{"compound": "ThHfN3", "space_group": "Pbam", "system": "element: N", "method": "DFT-r2SCAN", "principal component of the electric field gradient at the nitrogen nucleus [10²¹ V/m²]": 9.44, "nitrogen quadrupole asymmetry parameter": 0.50, "quadrupole coupling constant (QCC) of ¹⁴N [MHz]": 4.664, "highest ¹⁴N NQR frequency [MHz]": 4.077}